r2SCAN+D3(BJ) run on AgBrCl (space group #11), +1% uniaxial strain parallel to [010] finished: length of lattice vector a = 6.685 Å, b = 3.689 Å, lattice constant c = 6.929 Å, ρ_calc = 4.803 g/cm3, average nearest-neighbor distance = 2.519 Å, minimum first-shell distance around Cl = 2.485 Å
SevenNet-l3i5+D3(BJ) (machine-learned potential) run on LuBiO2I2 (space group P4mm) finished: shear modulus (VRH average) = 19.33 GPa, VRH Young's modulus = 49.14 GPa, stiffness matrix element C11 = 109.1 GPa, stiffness matrix element C12 = 39.72 GPa, stiffness matrix element C13 = 14.58 GPa, stiffness matrix element C33 = 32.56 GPa
hybrid DFT (HSE06) run on AlGa2P3 (space group #119) finished: calculated Eg = 2.30 eV
PET-OMat-S+D3(BJ) (machine-learned potential) run on ordered In0.5Ga0.5Se (space group #156) finished: lowest Γ-point phonon frequency excluding acoustic modes (imaginary reported as negative) = 20.43 cm⁻¹